Simulation summary

crystal	symmetry	system	method	remark	result
GaN	-	Ru in an interstitial position (Ru_i), spin magnetic moments of 1 and 0 μB in charge states +1 and 0, respectively, metastable in charge state 0	HSE06 hybrid DFT	one charge is never the lowest (negative U); one charge would lose its carrier to a band; the carrier changes its orbital on the way; from an extrapolated curve; such barriers missed their lab check, and real ones can be far lower	Marcus capture barrier (electron capture at charge +1) 0.32 eV; classical capture barrier from the configuration-coordinate curves (hole capture at charge 0) 1.42 eV; Marcus capture barrier (hole capture at charge 0) 0.82 eV
monoclinic HfO2	-	Mo in an interstitial position (Mo_i), spin magnetic moments of 0 and 1 μB in charge states 0 and -1, respectively, metastable in charge state 0	HISS	a lower electronic state was found; the carrier changes its orbital on the way; such barriers missed their lab check, and real ones can be far lower	Marcus capture barrier (electron capture at charge 0) 0.01 eV
quartz (SiO2)	P3_221, No. 154	Pt-on-Si substitution (Pt_Si), total spin moment of 2 μB in the 0 charge state and 1 μB in the -1 charge state	HISS	such barriers missed their lab check, and real ones can be far lower	Marcus capture barrier (hole capture at charge -1) 1.69 eV
4H-SiC	P6_3mc, No. 186	Rh-on-Si substitution (Rh_Si), Si(h) site, total magnetization 1 μ_B (q = 0) and 2 μ_B (q = -1)	HSE06 hybrid DFT	such barriers missed their lab check, and real ones can be far lower	Marcus capture barrier (electron capture at charge 0) 0.37 eV
alpha-Al2O3	R-3c	interstitial Ir, net spin 0 μB at charge +1 and 1 μB at charge 0	r2SCAN meta-GGA	one charge is never the lowest (negative U); such barriers missed their lab check, and real ones can be far lower	Marcus capture barrier (electron capture at charge +1) 0.03 eV; classical capture barrier from the configuration-coordinate curves (hole capture at charge 0) 1.40 eV; Marcus capture barrier (hole capture at charge 0) 0.82 eV
Si	-	substitutional Ni dopant (Ni_Si), total spin moment of 0 μB in the 0 charge state and 1 μB in the -1 charge state	r2SCAN meta-GGA	the spin is unsure; other motions may carry the capture; the carrier changes its orbital on the way; such barriers missed their lab check, and real ones can be far lower	Marcus capture barrier (hole capture at charge -1) 0.29 eV
Ge	-	H–vacancy defect pair (H_i–V_Ge), total spin moment of 1 μB in the 0 charge state and 0 μB in the -1 charge state	HSE06 hybrid DFT	the spin is unsure; such barriers missed their lab check, and real ones can be far lower	Marcus capture barrier (hole capture at charge -1) 0.01 eV
β-Si3N4	P6_3/m, No. 176	Ag-on-Si substitution (Ag_Si), total spin moment of 4 μB in the +1 charge state and 3 μB in the 0 charge state	DD-r2SCAN	the spin is unsure; such barriers missed their lab check, and real ones can be far lower	Marcus capture barrier (hole capture at charge 0) 0.02 eV